Calculated properties

Compound  Symmetry  Case  Theory  Remark  Result
overall reaction Ti(C6H6)2(g) + 2 SiH3Cl(g) = TiSi2(s) + 2 C6H6(g) + 2 H2(g) + 2 HCl(g)  -  -  rev-vdW-DF2  this method missed its lab check, putting depositions too far uphill  electronic reaction energy ΔEr -0.45 eV; Gibbs reaction energy at 200 °C, all gases at 1 bar each -2.15 eV; Gibbs reaction energy at 300 °C, all gases at 1 bar each -2.49 eV; Gibbs reaction energy at 400 °C, all gases at 1 bar each -2.82 eV
CH2CHCHCH2-precovered Mo(110) (1.8 CH2CHCHCH2 per nm²) with adsorbed CH2CH2OH  -  lateral cell area: 1.12 nm²  rev-vdW-DF2  the layer has a lower arrangement that the search missed  net atoms-in-molecules (AIM) charge of the adsorbate -0.56 e; Δφ on adsorption -0.52 eV; highest harmonic vibrational frequency of the adsorbate 3466 1/cm
3C-SiC  F-43m  interstitial H next to interstitial H, 3C polytype, charge 0, Cs symmetry, local vibrational mode: the 3rd highest of 5, a bend or wag of H across its bond to Si  PBEsol at r²SCAN's lattice  -  harmonic vibrational wavenumber 1374 1/cm
rutile TiO2/GeO2 (101) superlattice  -  stacking: 3/1 cation planes, applied stress: none, space group: P21/c, reference axes: ideal rutile cell  DFT (LDA)  not checked against measurements  unit-cell edge length a 4.507 Å; unit cell parameter b 4.502 Å; unit-cell dimension c 2.920 Å; V per formula unit 29.63 Å³; greatest deviation of any interaxial angle from 90° 0.1 deg